* rhombohedral Mg₄IrPt₂ [R3̄m]: r²SCAN average net Bader charge per Mg atom 1.58 e, average net Bader charge per Ir atom -1.60 e, average net Bader charge per Pt atom -2.37 e
* rhombohedral Bi₂MgTe₄ [R3̄m]: r2SCAN+rVV10 shifted to the HSE06 gap refractive index for 589 nm light polarised normal to the c axis 5.76, refractive index for 589 nm light polarised parallel to the c-axis 5.21